compound & theory & remark & result \\
\hline
tetragonal hafnium oxide (001) with a magnesium silicon arsenide (001) overlayer & r2SCAN+rVV10 with HSE06 band edges & - & valence band offset of MgSiAs$_2$ with respect to HfO$_2$ 4.02 eV; conduction band offset of MgSiAs$_2$ with respect to HfO$_2$ -0.528 eV \\
Fm-3m HoAs(100) on Fm-3m BaO(100) & r2SCAN+rVV10 & this method failed a lab check: work of separation & work per unit area to separate the interface into two free surfaces 1.17 J/m^2 \\
Pmmn Ag3Sn(100) on I41md NbP(101) & r2SCAN+rVV10 & - & work per unit area to separate the interface into two free surfaces 1.91 J/m^2; shortest interatomic distance across the interface 2.49 Å; contact potential across the interface 0.104 eV \\
copper(100) contact to calcium tungstate (001) & r2SCAN+rVV10 with HSE06 band edges & this method failed a lab check: a barrier's change between two metals on one substrate & Schottky barrier to the conduction band 0.699 eV; Schottky barrier to the valence band 4.88 eV \\
bismuth indate (110) grown on barium stannate (100) & r2SCAN+rVV10 & - & work per unit area to separate the interface into two free surfaces 1.30 J/m^2; shortest interatomic distance across the interface 2.00 Å; interface dipole Δ 0.264 eV \\
AlP$_{1-x}$Sb$_x$ (x = 0.9375)/In$_{0.4375}$Ga$_{0.5625}$P$_{0.4375}$Sb$_{0.5625}$ heterostructure, coherently strained to (001)-oriented GaSb & HSE06 + spin-orbit coupling & - & conduction band offset of In$_{0.4375}$Ga$_{0.5625}$P$_{0.4375}$Sb$_{0.5625}$ with respect to AlP$_{0.0625}$Sb$_{0.9375}$ -0.741 eV; valence band offset of AlP$_{0.0625}$Sb$_{0.9375}$ with respect to In$_{0.4375}$Ga$_{0.5625}$P$_{0.4375}$Sb$_{0.5625}$ -0.235 eV; theoretical bandgap of AlP$_{0.0625}$Sb$_{0.9375}$ 1.49 eV; theoretical bandgap of In$_{0.4375}$Ga$_{0.5625}$P$_{0.4375}$Sb$_{0.5625}$ 0.515 eV \\
gold(001)/barium fluoride (111) stack & r2SCAN+rVV10 with HSE06 band edges & - & Schottky barrier to the conduction band 4.35 eV \\
dititanium carbide (110) grown on titanium nitride (100), lattice match 2 & r2SCAN+rVV10 & - & work per unit area to separate the interface into two free surfaces 2.39 J/m^2; shortest interatomic distance across the interface 2.00 Å; contact potential across the interface 0.911 eV \\